## RbScGaF7 (Amm2, #38)
r2SCAN results
remark: doubtful: the cell and its end members may not have kept one structure
formation energy referenced to the Cmmm phases of RbSc2F7 and RbGa2F7: 11.34 meV atom⁻¹